Calculated properties

In the lab, F6MnSn (LiSbF6 type, R-3) shows a density of 3.99 g/cm³ (from X-ray cell). According to DFT (r2SCAN), F6MnSn (Fm-3m, #225) has a crystallographic density D_x of 3.57 g/cm3 and a crystal binding energy relative to isolated atoms of 4.28 eV atom⁻¹.
According to DFT (r2SCAN), BeP2O6 (I-42d) has a crystallographic density D_x of 2.53 g/cm3, an energy relative to competing phases of -98 meV per atom and a crystal binding energy relative to isolated atoms of 5.55 eV atom⁻¹.
When Cs2F6Ti (P-3m1) is measured, the density is 4.1 g/cm³. According to DFT (r2SCAN), Cs2F6Ti (Fm-3m, #225) has a crystallographic density D_x of 3.85 g/cm3 and a crystal binding energy relative to isolated atoms of 4.80 eV atom⁻¹.
According to DFT (r2SCAN), PbPt2Y (P63/mmc, #194) has a crystallographic density D_x of 13.53 g/cm3, a crystal binding energy relative to isolated atoms of 5.44 eV atom⁻¹ and a Fermi-level density of states of 0.48 per eV per atom.
According to DFT (PBE), AsBaGeMn2 (P4/mmm, #123) has a crystallographic density D_x of 5.99 g/cm3, an energy relative to competing phases of 52 meV per atom, a crystal binding energy relative to isolated atoms of 3.73 eV atom⁻¹ and a Fermi-level density of states of 0.32 per eV per atom.
According to DFT (r2SCAN), CN2Zn (I-42d, #122) has a crystallographic density D_x of 3.34 g/cm3, an energy relative to competing phases of -132 meV per atom and a crystal binding energy relative to isolated atoms of 4.80 eV atom⁻¹.
According to BEEF-vdW, Be2N2Zn (Immm, #71) has a crystallographic density D_x of 4.02 g/cm3.
According to r²SCAN+rVV10, Be2F7O6P3 (I212121, #24) has a crystallographic density D_x of 1.21 g/cm3, an energy relative to competing phases of 9 meV per atom and a crystal binding energy relative to isolated atoms of 5.12 eV atom⁻¹.